DFT results

| Crystal | Space group | System | Theory | Remark | Result |
|---|---|---|---|---|---|
| Ti3Ta2NbRu6 | P-3m1 | W substituting for Ta, 1 in 8 | HISS | - | density of states within about 0.4 eV of the Fermi level 0.513 states/eV per atom |
| Pd7Cu3 | C2/m, No. 12 | neutral vacant palladium site (site 1 of 4), 30-atom cell | PBEsol | - | density of states within about 0.4 eV of the Fermi level 1.075 states/eV per atom |
| infinite-layer SrCuO2 | P4/mmm | - | LDA | - | density of states within about 0.4 eV of the Fermi level 0.240 states/eV per atom |
| Yb3Cu4Si4 | C2/m, No. 12 | - | PBEsol | doubtful: two programs disagree under PBEsol | density of states within about 0.4 eV of the Fermi level 3.356 states/eV per atom |
| InB5P3As3 | Cm, No. 8 | neutral antisite indium on the arsenic sublattice (next to 2 B), 36-atom cell | TPSS | - | density of states within about 0.4 eV of the Fermi level 0.042 states/eV per atom |
| Y2Ir3CoGa4 | P-4m2, No. 115 | - | WC | - | density of states within about 0.4 eV of the Fermi level 0.525 states/eV per atom |
| platinum (Pt) | I4/mmm, No. 139 | substitutional rhodium atom, 1 in 32 | PBEsol | - | density of states within about 0.4 eV of the Fermi level 1.063 states/eV per atom |
| half-Heusler MgNiSb | - | indium atom occupying a magnesium lattice site, 1 in 8 | rSCAN | - | density of states within about 0.4 eV of the Fermi level 0.428 states/eV per atom |
| Ru2AlSi | P4/mmm, No. 123 | - | r²SCAN+rVV10 | - | density of states within about 0.4 eV of the Fermi level 0.408 states/eV per atom |
| LuCuIn | P31m, No. 157 | - | PBEsol | - | density of states within about 0.4 eV of the Fermi level 0.403 states/eV per atom |
| Ag2Cu7 | R-3 | Pd substituting for Cu (next to 6 Ag and 6 Cu), 1 in 28 | PBEsol | - | density of states within about 0.4 eV of the Fermi level 0.302 states/eV per atom |
| Pd3AuBi2Sb6 | R-3, No. 148 | lead atom occupying a bismuth lattice site, 1 in 8 | LDA (VWN) | - | density of states within about 0.4 eV of the Fermi level 0.431 states/eV per atom |
| PtPd4InGe | P4/mmm | neutral Pd-on-Ge antisite, 28-atom cell | r²SCAN+rVV10 | - | density of states within about 0.4 eV of the Fermi level 0.620 states/eV per atom |
| W3Ru | Pm-3n, No. 223 | niobium atom occupying a tungsten lattice site, 1 in 24 | HSE06 | - | density of states within about 0.4 eV of the Fermi level 0.760 states/eV per atom |
| beta1-trinickel silicide | - | palladium atom occupying a nickel lattice site, 1 in 24 | PBEsol | - | density of states within about 0.4 eV of the Fermi level 0.626 states/eV per atom |
| Ba2VS4 | I4/mmm, No. 139 | iron atom occupying a vanadium lattice site, 1 in 5 | r2SCAN | - | density of states within about 0.4 eV of the Fermi level 0.348 states/eV per atom; spin polarisation near the Fermi level 61.12 %; net spin moment of the cell 7.879 μB; largest spin moment on one atom 3.737 μB |
| Sr5Ge2Sb | Fmmm, No. 69 | - | r²SCAN+SOC | - | density of states within about 0.4 eV of the Fermi level 0.286 states/eV per atom |
| Sc4AgZn | P4/mmm, No. 123 | - | LDA | - | density of states within about 0.4 eV of the Fermi level 1.401 states/eV per atom |
| Co2PtCu4Al3 | P3m1, No. 156 | zinc atom occupying a copper lattice site (site 4 of 4), 1 in 12 | r2SCAN | - | density of states within about 0.4 eV of the Fermi level 0.472 states/eV per atom; spin polarisation near the Fermi level -23.27 %; net spin moment of the cell 10.1 μB; largest spin moment on one atom 1.829 μB |
| Au8In2SnPbSb4 | Cmmm, No. 65 | - | r²SCAN+SOC | - | density of states within about 0.4 eV of the Fermi level 0.412 states/eV per atom |
| AgCuAl3 | I4mm, No. 107 | - | r2SCAN | doubtful | density of states within about 0.4 eV of the Fermi level 0.323 states/eV per atom |
| Ta4CoP | I422, No. 97 | - | PBEsol | - | density of states within about 0.4 eV of the Fermi level 0.664 states/eV per atom |
| LuPt2Si2 | P4/nmm, No. 129 | yttrium atom occupying a lutetium lattice site, 1 in 8 | HSE06 | - | density of states within about 0.4 eV of the Fermi level 0.358 states/eV per atom |
| Rh2Al5 | P6_3/mmc, No. 194 | tungsten atom occupying a rhodium lattice site (12-fold site), 1 in 8 | BLYP | - | density of states within about 0.4 eV of the Fermi level 0.307 states/eV per atom |